First-principles data

Sc8Li3Mg (space group Cm) by DFT (r2SCAN) (remark: doubtful: the cell and its end members may not have kept one structure) -> E_mix (ref. Sc2Mg and Sc2Li, both Cmcm) 5.685 meV per atom